Cs2AgSbCl6 double perovskite by LAK => hole mass (harmonic mean over directions) 0.448 m_e